Q: What does DFT (r2SCAN) give for a neutral Cu vacancy (7-fold site) in YCu3Ga2 (P63/mmc) (36-atom cell)?
A: The density of electronic states g(E) within roughly 0.4 eV on either side of the Fermi level is 0.421 states/eV per atom.